DFT results

At the r2SCAN level, the (10-10) surface plane of titanium chromium antimonide TiCrSb2 (space group P-3m1, no. 164) (thickness t = 14.0 Å) (remark: doubtful) shows a density of states within about 0.2 eV of the Fermi energy of 0.439 states/eV per atom, an electron spin polarization in an energy window around EF of -24.04 % and a maximum local spin moment of 3.195 Bohr magnetons.